DFT results

vdW-DF-C09 run on Ta-Nb-Mo compound TaNb₅Mo₆ (C2/m, #12), substitutional Mn on the Nb site (site 3 of 3), 1 in every 10 substituted (remark: doubtful: it includes the strain energy of another functional's geometry) finished: substitution energy = 0.84 eV
SCAN run on K₂HOBr (P2₁/m, #11), (100) facet, 6.3 Å thick film finished: computed smallest direct gap = 3.942 eV
PET-OMat-S (machine-learned potential) run on Fe-Ni compound Fe₄Ni₃ (R3m, #160) finished: formation energy = 0.03 eV/atom
r2SCAN+rVV10 run on Ni₆SiS₂ (I4mm, #107), (100) facet, 3.5 Å thick film finished: work function = 4.79 eV